Computed values

Crystal	Method	Remark	Migration barrier of the pair of substitutional Mn and a vacancy on Ir sites [eV]
Mn lattice diffusion in face-centred cubic Ir	PBEsol	the same calculation in r2SCAN missed its lab check	2.64